Simulation summary

Task: estimate the ωB97X-D3(BJ) result for gaseous OsMe4⁺ (doublet, cation of: tetramethylosmium).
Answer: Hirshfeld charge on the Os atom 0.60 e, Hirshfeld charge on each methyl ligand 0.10 e, Hirshfeld spin population on the Os atom 0.85 and Hirshfeld spin population on each methyl ligand 0.04